First-principles data

Compound & Space group & System & Functional & Remark & Lowest zone-center optical phonon frequency (negative if imaginary) [cm^-1] \\
\hline
MgAg$_2$Sn & P4/mmm, tetragonal & - & HISS & - & 75.06 \\
wurtzite MgSe & - & biaxial ε$_∥$ = -1.5%, (10$\bar{1}$0) plane & PBEsol+D3(BJ)+SOC & - & 49.24 \\
RhCuAl$_2$ & P4/mmm, tetragonal & - & optPBE-vdW & - & 84.58 \\
BaGaInS4 & P4/nbm & - & SevenNet-0 (machine-learned potential) & - & 35.65 \\
MoSTe & Cm, monoclinic & under uniaxial strain of +3% in the [010] direction & rVV10 & - & 76.09 \\
W$_2$N & P6$_3$/mmc, hexagonal & biaxial ε$_∥$ = +1.6%, (0001) plane & WC & - & 35.06 \\
Hf3Fe2Ni & P4/mmm & +1% uniaxial strain along [100] & DFT (r2SCAN) & - & 67.48 \\
Na2MgSiTe4 & I-4 & - & DFT (r2SCAN) & doubtful: it relaxed to a cell whose proportions differ from the given one's by over 8% & 34.61 \\